Calculated properties

ωB97X-D3(BJ) run on the gas-phase protolysis Ti(OH)3Cl + H2O → Ti(OH)4 + HCl finished: bond length r(Ti–Cl) (reactant 1, reacting bond) = 2.22 Å, Mayer bond order (MBO) of the reactive Ti–Cl bond in the first reactant = 1.00, Hirshfeld charge of Ti in the first reactant = 0.64 e, reacting H-O bond distance in reactant 2 = 0.96 Å, Mayer bond order in reactant 2 of the H–O bond involved in the reaction = 1.00
PBEsol ΔSCF on HSE06 geometries run on SiO2/GaN(1-100) interface, Si atom (bonded to 3 O at 1.61 to 1.63 Å and 1 Si at 2.41 Å; 1.2 Å from the defect's centre; 4.6 Å into the amorphous SiO2 from the interface) at an O vacancy (charge 0; 4.3 Å into the amorphous SiO2 from the interface) in a stack (remark: atoms' shifts narrowly missed their lab check; one small model of the interface; the frozen core made Si's shifts 12% too large in test molecules) finished: core-level shift (CLS) of Si 2p from its mean binding energy inside the pristine (defect-free) amorphous SiO2 = -0.84 eV, initial-state component of the Si 2p binding-energy shift, referenced to the average peak position inside the pristine a-SiO2 = -0.35 eV, core-hole relaxation contribution to the Si 2p chemical shift vs. the defect-free a-SiO2 interior average = -0.49 eV
HSE06-D3(BJ)//r2SCAN+rVV10 run on F/SiO2(0001) (α-quartz, F coverage 9.7 nm⁻²), etch step (*O)SiF3 + *Si-F → *O-*Si + SiF4(g) (SiF4 leaving, with a neighbour's F; once the site has reacted with 1 HF), periodic slab with a lateral area of 1.44 nm² (remark: r2SCAN+rVV10 missed its lab check on barriers) finished: activation energy = 3.04 eV, reverse barrier from the adsorbed products = 0.77 eV
binary-encounter-Bethe (BEB) theory on G0W0 levels//ωB97X-D3(BJ) run on gaseous GaH(OEt), name: ethoxohydridogallium (remark: not checked against measurements) finished: 70 eV total electron ionisation (EI) cross-section = 11.4 Å², 100 eV total electron ionisation (EI) cross-section = 11.2 Å², 200 eV total electron ionisation (EI) cross-section = 9.19 Å², 500 eV total electron ionisation (EI) cross-section = 5.68 Å², 1000 eV total electron ionisation (EI) cross-section = 3.56 Å²
r²SCAN run on Cr solute atom at the Σ3 (112) symmetric tilt grain boundary about [1-10] in fcc Rh, one solute per 0.71 nm² of boundary area (remark: not checked against measurements) finished: surface segregation energy from a substitutional site in bulk Rh, solute at its most stable site on either fracture surface (negative if bound) = -0.24 eV
PBEsol on HSE06 geometries run on θ-Al2O3 [C2/m], vacancy-H pair (V(Al)–H(i)), charge +1, spin 3/2, on the Al site with 4 O at a mean 1.77 Å, about Cs symmetry, nucleus: O with 2 Al at 1.91 Å, with the most spin finished: isotropic hyperfine interaction with the oxygen-17 nucleus = -10.7 MHz, ¹⁷O anisotropic HFCC A_aniso (A∥ = A_iso + 2A_aniso) = -35.4 MHz, eQV_zz/h at the ¹⁷O nucleus = -12.0 MHz, site spin magnetisation (Voronoi-cell integration) = 0.793 electrons
PBEsol on HSE06 geometries run on C-type Y2O3, Al substitutional on Y (AlY), charge +2, spin 1, on the Y site with 6 O at a mean 2.28 Å, about C2 symmetry, nucleus: Al with 4 O at 1.82 to 1.86 Å, part of the defect, 2.89 Å from the atom with the most spin (remark: the isotropic part lacks core polarization) finished: a_iso(²⁷Al) = -4.85 MHz, ²⁷Al dipolar hyperfine coupling b (A∥ = a_iso + 2b) = 0.12 MHz
DD-RSH-CAM run on ζ-Nb2O5, Zn interstitial defect (Zn(i)) (remark: a lower state may be missing; this method missed its lab check) finished: (2+/+) thermodynamic transition level below the conduction band edge = 0.56 eV
r²SCAN run on F-43m InAs containing 2.8×10²⁰ cm⁻³ of Al_In defects (1.56% of In sites), periodic dopant array, charge state q = 0, cell fixed to the undoped r2SCAN+rVV10 lattice, no SOC (remark: not checked against measurements) finished: rms electron–impurity matrix element times supercell volume at momentum transfer 0.45 Å⁻¹, 1.25 eV from the band edge = 28 eV Å³
rev-vdW-DF2//r2SCAN+rVV10 run on hydroxylated rutile SnO2(110) with 4.7 terminal and 4.7 bridging OH per nm², after replacement of 2.3 OH per nm² by Br, reaction OH(surface) + HBr(g) → Br(surface) + H2O(g), lateral cell area of 1.29 nm² (remark: not checked against measurements; sensitive to the slab's thickness) finished: avg. reaction energy, zero to current coverage = -0.41 eV, average ΔE of reaction over the coverage range from 0.8 per nm² to the present coverage = -0.38 eV
a mean-field microkinetic model on optB88-vdW//rev-vdW-DF2 (worse than guessing on published processes) run on thermal ALD of CoSi2 on Si-terminated CoSi2(111) using CoCl2(TMEDA) followed by SiH4, doses: 10 Pa for 2 s then 100 Pa for 10 s, with 5 s purges, tmeda: tetramethylethylenediamine (remark: this model missed its lab check; growth from the precursor alone may be false; the precursor already loosens a ligand as it lands; the model has no sink for the precursor's carbon, so any that stays limits growth; some by-products' volatility is assumed; saturation is unsure, as dense layers rebuild the surface; self-limited growth; the amount may depend on the film's assumed reach) finished: net Co atom uptake per ALD cycle at 400 °C = 22 atoms/nm²
r²SCAN run on a-InGaZnO (In:Ga:Zn = 5:1:6), O atom (bonded to 2 In and 1 Zn at 1.94 to 2.19 Å), pristine, quenched model 5 (remark: such values missed their lab check; a learned potential made the glass) finished: ¹⁷O quadrupolar coupling constant C_Q = 4.22 MHz, ηQ = 0.54
r2SCAN ΔSCF on r2SCAN+rVV10 geometries run on bare GaAs(110), surface Ga atom (bonded to 2 As, and to F and N of the adsorbate; 0.2 Å below the adsorbate-free surface's top heavy atom) beside reacted NF3 (split into FN (on As and Ga) and 2 × F (on Ga)), coverage 0.74 per nm² (remark: its lab check passed, but had no case like this; its calibration, in a metal, may not carry over; other products may be lower) finished: binding energy Eb of the gallium 2p3/2 level with respect to the vacuum level of the surface without adsorbates (calibrated to one measured line) = 1121.75 eV
RPBE//rev-vdW-DF2 run on elementary step O2* → 2O* on Ru(0001) in the presence of 9.8 CO* per nm², simulation cell of 1.02 nm² in the surface plane (remark: any barrier to entering the layer is left out) finished: transition-state level on the energy profile, with the gas-phase reactant as zero = -0.60 eV
r2SCAN on HSE06 geometries run on 4H-SiC [P63mc], Ga on Si's site next to interstitial C, 4H polytype, charge 0, spin 1/2, on the quasi-cubic site of Si, about Cs symmetry, nucleus: Ga with 5 C at 1.96 to 2.21 Å, part of the defect, 2.2 Å from the atom with the most spin (remark: the isotropic part lacks core polarization; in a test radical the isotropic part was over 25% off the all-electron value) finished: isotropic hyperfine parameter a(⁶⁹Ga) = -2.01 MHz, axial hyperfine coupling constant b of ⁶⁹Ga (with A∥ = a + 2b) = -1.65 MHz
r2SCAN+rVV10//rev-vdW-DF2 run on Ti(C6H6)2* on Si-terminated C54-TiSi2(111) precovered by Cl* at 8.8 nm⁻², simulation cell of 1.82 nm² in the surface plane (remark: the same calculation in rev-vdW-DF2 missed its lab check on clean surfaces; the surface itself rearranges; an adsorbed state may be short-lived; the layer has a lower arrangement that the search missed; may include a further rebuilding of the surface) finished: E_ads (negative if bound) = -1.44 eV